Calculations on the neutral H interstitial in tetragonal Ti2Te [I4/mmm] (27-atom cell) with DFT (LDA) yield an electronic DOS in a window of about ±0.4 eV centered on the Fermi energy of 0.898 states/eV per atom.
With LAK, we obtain for tetragonal Ir3Cu [P4/mmm] an electronic DOS in a window of about ±0.4 eV centered on the Fermi energy of 0.807 states/eV per atom.
With DFT (r2SCAN), we obtain for rhombohedral CaLa2Ir [R3m] an electronic DOS in a window of about ±0.4 eV centered on the Fermi energy of 0.961 states/eV per atom.
With DFT (r2SCAN), we obtain for a (101)-oriented surface of tetragonal WSi [P4/nmm] (11.0 Å film) an electronic DOS in a window of about ±0.2 eV centered on the Fermi energy of 0.305 states/eV per atom.
Calculations on rhombohedral V2CS [R-3m] with r²SCAN+SOC yield an electronic DOS in a window of about ±0.4 eV centered on the Fermi energy of 0.663 states/eV per atom.
With SG4, we obtain for Au substituting for Pt (next to 3 Pt and 9 Rh) in Rh7Pt5 [C2/m] (6.67% Au) an electronic DOS in a window of about ±0.4 eV centered on the Fermi energy of 1.533 states/eV per atom.
With DFT (r2SCAN), we obtain for a neutral vacancy on the Ga sublattice (site 4 of 4) in monoclinic Ga4Al4N7P [Pm] (32-atom cell) an average nearest-neighbor outward relaxation at the defect site of 0.294 angstrom and a maximum host-atom displacement of 0.465 angstrom.
Calculations on a (010)-oriented surface of monoclinic Ti4MoBi [C2/m] (3.4 Å film) with hybrid DFT (HSE06) yield a workfunction of 3.66 eV.
Calculations on a neutral vacancy on the Sn sublattice (site 1 of 2) in trigonal RbKSn2Bi2 [P3m1] (24-atom cell, from the pure elements) with DFT (PBEsol) (remark: doubtful) yield an E_f of 1.23 eV.
With DFT (r2SCAN), we obtain for the (001) surface of RuRh2 [I4/mmm] (17.0 Å film) a workfunction of 4.80 eV.
Calculations on cubic Rb2PdH6 [Fm-3m] with hybrid DFT (HSE06) yield a calculated largest spacing between adjacent energy levels near the Fermi level of 4.498 eV and a calculated E_LUMO − E_HOMO of 4.498 eV.
Calculations on a (001)-oriented surface of monoclinic La2CrO6 [C2/c] (12.0 Å film) with DFT (r2SCAN) yield an ionization energy of 5.21 eV.
Calculations on monoclinic SrYAgSe3 [C2/m] with r²SCAN+D3(BJ) yield a calculated largest spacing between adjacent energy levels near the Fermi level of 1.038 eV and a calculated E_LUMO − E_HOMO of 1.038 eV.
Calculations on a neutral vacancy on the Se sublattice (next to 1 Mo and 2 V) in orthorhombic WMo2VSe8 [Pmm2] (24-atom cell) with HSE12s yield a total spin magnetic moment of the cell of 1.996 μB and a largest atomic spin magnetic moment of 1.897 μB.
Calculations on tetragonal Ag4CuAuV2Te8 [I-4m2] with DFT (r2SCAN) yield a ΔHf of -0.23 eV/atom.
With HISS, we obtain for the (110) surface of Ba4Mg3Ag [P4/mmm] (5.9 Å film) a workfunction of 2.31 eV.